{"compound": "HfCoNiSi3", "space_group": "No. 160", "system": "pressurized to 6 GPa", "method": "r²SCAN", "remark": "without LO-TO splitting", "highest Γ-point phonon frequency [cm-1]": 367}